| Formula | Symmetry | System | Functional | Result |
|---|---|---|---|---|
| AgZnGaPo3 | Cm | (010) surface | r²SCAN+rVV10 | ionization potential 4.88 eV |
| Ni2TaAl | Fm-3m | - | r²SCAN, with independent particles | film's extinction coefficient k at 365 nm 2.55; film's refractive index n at 365 nm 3.99 |
| pseudobrookite Sc2TiO5 | - | - | G0W0 with the Bethe-Salpeter equation (from r²SCAN) | energy of the lowest direct exciton by G0W0 and the Bethe-Salpeter equation 4.43 eV; calculated binding energy of the exciton that the optical gap counts 1.06 eV |
| rhombohedral Y2SeCl2(0001) surface | R-3m, #166 | - | r²SCAN+D4 | surface energy 0.08 J/m² |
| Ca7Pb3N2 | Cmmm | - | r2SCAN meta-GGA | bulk modulus 49 GPa |
| monoclinic SiPN3 | P2_1, #4 | - | r²SCAN with independent particles and HSE06's gap, at long wavelengths | long-wave birefringence by independent particles 0.097; long-wave refractive index by independent particles 1.94 |
| PKU-5 (Al4B6O15) | - | - | r²SCAN+rVV10 | net moment 0.00 μB per atom |
| Sr4GeAs4 | P-43n | - | HSE06 hybrid DFT | calculated least direct gap 1.41 eV; calculated band gap with spin-orbit coupling 1.30 eV |